formula; symmetry; case; functional; volume [Å³ per atom]
Zr2Tl3C; P6_3/mmc; non-spin-polarized; r²SCAN; 22.4